Calculated properties

CoCp(CO)2 adsorbed on β-Si3N4(0001) with 6.0 F and 6.0 NH per nm², coverage 0.67 × 10¹⁴ cm⁻², molecular state | ωB97M-V//r2SCAN+rVV10 (remark: not checked against measurements) | adsorption energy (negative if bound) -0.66 eV
SiMe3(NMe2) adsorbed on fluorinated α-Al2O3(0001), with 15.3 bridging F per nm², coverage 0.73 × 10¹⁴ cm⁻², molecular state | ωB97M-V//r2SCAN+rVV10 (remark: not checked against measurements) | adsorption energy (negative if bound) -0.54 eV
PH3 adsorbed on α-cristobalite SiO2(101) with 4.9 F per nm², coverage 0.61 × 10¹⁴ cm⁻², molecular state | r2SCAN+rVV10 (remark: not checked against measurements) | adsorption energy (negative if bound) -0.25 eV
GaEt3 adsorbed on hydroxylated monoclinic HfO2(-111), with 2.3 terminal OH, 2.3 bridging OH and 2.3 H2O per nm², coverage 0.76 × 10¹⁴ cm⁻², molecular state | rev-vdW-DF2//r2SCAN+rVV10 (remark: not checked against measurements; a bond of the surface opens) | adsorption energy (negative if bound) -0.95 eV
RuCp2 adsorbed on Ru(0001) precovered with 5.0 O per nm², periodic surface cell of 1.59 square nanometres | RPBE//rev-vdW-DF2 (remark: the same calculation in rev-vdW-DF2 missed its lab check on clean surfaces) | adsorption energy (negative if bound) 0.41 eV | change in adsorption energy from the clean surface (positive if weaker) -0.09 eV
BuOH adsorbed on hydroxylated monoclinic ZrO2(-111), with 4.5 bridging OH per nm², coverage 0.75 × 10¹⁴ cm⁻², molecular state | ωB97M-V//r2SCAN+rVV10 (remark: not checked against measurements; a bond of the surface opens) | adsorption energy (negative if bound) -1.50 eV
GaCl3 on the clean bixbyite In2O3(111) surface, coverage 0.56 × 10¹⁴ cm⁻², molecular state | HSE06-D3//r2SCAN+rVV10 (remark: not checked against measurements; counts from the monomer, though the vapour can be largely dimers) | adsorption energy (negative if bound) -2.98 eV
NH adsorbed on the bare (111) facet of Ir, coverage 0.98 × 10¹⁴ cm⁻², molecular state | r2SCAN+rVV10 (remark: this method missed its lab check) | adsorption energy (negative if bound) -4.59 eV